Simulation summary

## Y2Ni3PtGa4 [P-4m2]
DFT-r2SCAN results
ε′(633 nm): -5.0
ε_2 at 633 nm: 13

## SrMgSn2 [Pnma]
DFT-r2SCAN results
ε′(633 nm): 11
ε_2 at 633 nm: 20

## Sr2Rh [Fm-3m]
DFT-r2SCAN results
ε′(633 nm): -4.4
ε_2 at 633 nm: 15

## Mg4Ir2Au [I4/mmm]
DFT-r2SCAN results
ε′(633 nm): -0.37
ε_2 at 633 nm: 17